{"formula": "CCHCH(O)CHCC + O → CCHCH(O)CCC + OH reaction with all species adsorbed on Ru(10-11)", "xc": "r2SCAN+rVV10//rev-vdW-DF2", "remark": "not checked against measurements", "energy change of the surface reaction, each species adsorbed on its own [eV]": 0.94}
{"formula": "Rh(C2H5)F5* dissociation to Rh(C2H4)F5* + H* at the (111) surface of rhodium", "xc": "optB88-vdW//rev-vdW-DF2", "remark": "this method puts whole depositions too far uphill", "energy change of the surface reaction, each species adsorbed on its own [eV]": -0.25}
{"formula": "the reaction Al(N(CH3)2)2* + RhCl(CO)2* → Al(N(CH3)2)2Cl* + Rh(CO)2* on Al/Rh-terminated RhAl(110)", "xc": "optB88-vdW//rev-vdW-DF2", "remark": "this method puts whole depositions too far uphill", "energy change of the surface reaction, each species adsorbed on its own [eV]": -1.05}
{"formula": "surface reaction Al(CH3CH(CH2)CH3)3Cl(ads) + Ti(CH3)Cl2(ads) → Al(CH3CH(CH2)CH3)2Cl(ads) + Ti(CH3CH(CH2)CH3)(CH3)Cl2(ads) on Al3Ti(110) with Al termination", "xc": "rev-vdW-DF2", "remark": "this method puts whole depositions too far uphill", "energy change of the surface reaction, each species adsorbed on its own [eV]": -0.60}